With LAK ΔSCF on r2SCAN geometries, we obtain for a Ga atom (with a share of the trapped electrons; neighbours O at 1.89, 1.94 and 1.95 Å; nearest metal Ga at 2.60 Å; 2.54 Å from the defect) at interstitial H (charge -1; as a hydroxyl; nearest metals Ga at 2.4 Å, Ga at 2.4 Å, Ga at 2.5 Å, In at 2.6 Å and Ga at 2.8 Å) in amorphous In-Ga-Zn oxide (In:Ga:Zn = 1:4:1) (remark: not checked against measurements; a learned potential made the glass; metals trap two of the electrons, and in HSE06 such forms are almost never as stable as charge +1; includes a lasting rearrangement of the glass; without the cell's charged background, about 0.2 eV higher per unit of positive charge) a ΔBE(Ga 2p) relative to the Ga mean in the defect-free film of -0.20 eV.
With DFT (r2SCAN), we obtain for cleavage through a sheet of As on Ir sites in the (111) plane of Ir (space group Fm-3m) (3.91 As per nm² or 1 per 4 primitive cells of the plane, neutral cell, cut between atomic planes 2.22 Å apart) (remark: not checked against measurements) an ideal work of separation to form two relaxed surfaces of 3.89 J m-2.